BaFe2S4 (I4/m); AM05 (remark: doubtful: the average over energy may be far from the value at the Fermi level itself, and can even change the other way); D(E) averaged from about 0.2 eV below to about 0.2 eV above E_F 0.676 states/eV per atom
Pt3IrSi4 (Pm, No. 6); LAK; D(E) averaged from about 0.2 eV below to about 0.2 eV above E_F 0.204 states/eV per atom
ZnPbSiS4 (R3m, No. 160); r²SCAN+rVV10; D(E) averaged from about 0.2 eV below to about 0.2 eV above E_F 0.240 states/eV per atom
MnRuGd2O6 (Fm-3m, No. 225); PBE+U (remark: doubtful); D(E) averaged from about 0.2 eV below to about 0.2 eV above E_F 0.415 states/eV per atom; spin polarization near the Fermi level -6.32 %
BAlSb2 (R3m, No. 160), +1% biaxial strain in the (0001) plane; DFT-PBE (remark: doubtful: the average over energy may be far from the value at the Fermi level itself, and can even change the other way); D(E) averaged from about 0.2 eV below to about 0.2 eV above E_F 0.039 states/eV per atom
NbVS2Se2 (P3m1, No. 156); vdW-DF-cx; D(E) averaged from about 0.2 eV below to about 0.2 eV above E_F 0.673 states/eV per atom; spin polarization near the Fermi level -20.10 %; largest atomic spin magnetic moment 0.789 Bohr magnetons
VZrSi (P4/nmm, No. 129), +1.5% shear strain between [001] and [100]; DFT-r2SCAN; D(E) averaged from about 0.2 eV below to about 0.2 eV above E_F 0.451 states/eV per atom
SiGe (P63/mmc, No. 194); DFT-r2SCAN (remark: doubtful); D(E) averaged from about 0.2 eV below to about 0.2 eV above E_F 0.319 states/eV per atom
Sr2TiRuO6 (P4/mmm); DFT-PBEsol; D(E) averaged from about 0.2 eV below to about 0.2 eV above E_F 0.349 states/eV per atom
Si2CGe (P3m1, No. 156); DFT-r2SCAN; D(E) averaged from about 0.2 eV below to about 0.2 eV above E_F 0.122 states/eV per atom
SnIn4Cu5 (Cm, No. 8); DFT-r2SCAN; D(E) averaged from about 0.2 eV below to about 0.2 eV above E_F 0.276 states/eV per atom
TaMoSSe3 (P3m1), -1% biaxial strain in the (0001) plane; r²SCAN+rVV10; D(E) averaged from about 0.2 eV below to about 0.2 eV above E_F 0.421 states/eV per atom
dihafnium sulfide (P63/mmc, No. 194), at 12 GPa; DFT-PBEsol (remark: doubtful: the average over energy may be far from the value at the Fermi level itself, and can even change the other way); D(E) averaged from about 0.2 eV below to about 0.2 eV above E_F 0.407 states/eV per atom
Sn2CGe (R3m, No. 160), +0.75% biaxial strain in the (0001) plane; DFT (LDA); D(E) averaged from about 0.2 eV below to about 0.2 eV above E_F 0.180 states/eV per atom; strain energy 0.936 meV atom⁻¹; ⟨σ_∥⟩ (tension positive) 1.062 GPa
LaMnZn2 (P4/mmm), -2.25% biaxial strain in the (001) plane; DFT-PBE; D(E) averaged from about 0.2 eV below to about 0.2 eV above E_F 0.730 states/eV per atom; mean Fermi velocity ⟨v_F⟩ 3.993 10⁵ m/s; spin polarization near the Fermi level -5.59 %; largest atomic spin magnetic moment 3.277 Bohr magnetons
GaSi2 (P-3m1, No. 164), on the lattice of GaAl2; PW91; D(E) averaged from about 0.2 eV below to about 0.2 eV above E_F 0.438 states/eV per atom
rock-salt mercury sulfide, at 4 GPa; DFT-PBEsol; D(E) averaged from about 0.2 eV below to about 0.2 eV above E_F 0.460 states/eV per atom; mean Fermi velocity ⟨v_F⟩ 5.718 10⁵ m/s
HgSnSeTe (R3m, No. 160); WC; D(E) averaged from about 0.2 eV below to about 0.2 eV above E_F 0.432 states/eV per atom; mean Fermi velocity ⟨v_F⟩ 6.938 10⁵ m/s
fcc indium; WC+SOC; D(E) averaged from about 0.2 eV below to about 0.2 eV above E_F 0.457 states/eV per atom; mean Fermi velocity ⟨v_F⟩ 14.13 10⁵ m/s
Ga2InYN4 (Pmmm, No. 47), on the lattice of YInAl2N4; DFT-PBEsol (remark: doubtful); D(E) averaged from about 0.2 eV below to about 0.2 eV above E_F 0.110 states/eV per atom
WVSe4, two-dimensional structure, +1% biaxial strain in its plane; vdW-DF-cx; D(E) averaged from about 0.2 eV below to about 0.2 eV above E_F 0.551 states/eV per atom; spin polarization near the Fermi level -6.80 %; largest atomic spin magnetic moment 0.488 Bohr magnetons
TiHf4C2N3 (R3m, No. 160), -0.75% uniaxial strain along [0001]; rSCAN; D(E) averaged from about 0.2 eV below to about 0.2 eV above E_F 0.243 states/eV per atom
IrRhCo8 (P3m1); DFT-PBE; D(E) averaged from about 0.2 eV below to about 0.2 eV above E_F 1.071 states/eV per atom; spin polarization near the Fermi level -34.48 %; largest atomic spin magnetic moment 1.800 Bohr magnetons
TiPbSe3 (R3m, No. 160), on the lattice of PbTiS3; DFT (LDA); D(E) averaged from about 0.2 eV below to about 0.2 eV above E_F 0.326 states/eV per atom